Calculated properties

Formula	Space group	Theory	Remark	V/N [Å^3/atom]
Cd5STe2Se2	Cm	PBEsol	-	23.8
Ta2NiAl3	R-3m	EAM (force field)	doubtful: it relaxed to a cell whose proportions differ from the given one's by over 8%	16.0
Mg2AlGa3O8	R-3m	HSE06	-	10.1
La3Ir3Ga2	Cmcm	PBEsol	-	21.5
Ga4B2N4AsP	Cm	PBEsol	-	11.8
Ti5WRu6	Immm	HSE06	-	14.3
ZrNiB4	Cmmm	PBEsol	-	8.7
LaY5N6	C2/m	PET-MAD-S 1.6 (machine-learned potential)	-	15.3
CePd2In8	C2/m	r²SCAN	-	23.2
Tl2MnCl6	Fm-3m	PET-OMat-S (machine-learned potential)	-	27.5
NbCoSi	Pnma	HSE06	-	13.0
BaVF6	R-3	r²SCAN	-	13.8
Cd2TeSe	P3m1	PET-OMAD-S+D3(BJ) (machine-learned potential)	-	30.0
Be2Ge2PSb3	C2	PBEsol	-	22.8
Mg4Si3GeP2As6	P1	PET-OMAD-S (machine-learned potential)	-	23.0
Mg2Hg2ZnCd3S8	Pm	MACE-MPA-0 (machine-learned potential)	-	24.9
Sn2CdTe3	Fmmm	HISS	-	30.6
Hf3MnN	Cmcm	SevenNet-0 (machine-learned potential)	doubtful: it relaxed to a cell whose proportions differ from the given one's by over 8%	15.8
LaYSi2O7	C2	PBEsol	-	13.6
Ti3Fe2Ga	P4/mmm	PBEsol	-	13.3
Cd2SnSe4	I-4	HSE06	-	29.3
Pt4CuAg3Bi8	P-3m1	PET-MAD-S 1.6 (machine-learned potential)	-	24.0
CaPdAuAg	I-4m2	PBEsol	-	18.1
Pt4NiCu5	C2/m	SevenNet-l3i5 (machine-learned potential)	-	13.3